amorphous InGaZnO4 (cooled at 270 K/ps), Ga atom (with a share of the trapped electrons; neighbours O at 1.87, 1.91 and 1.91 Å; nearest metal In at 2.88 Å; 1.59 Å from the defect) at an O vacancy (charge 0; the missing O was bonded to 2 In, 1 Ga and 1 Zn; nearest metals Ga at 1.6 Å, In at 1.9 Å, Zn at 2.0 Å, In at 2.3 Å and In at 3.6 Å) by DFT-r2SCAN (remark: a learned potential made the glass) → Δns in the atomic sphere relative to the same atom without the defect 0.07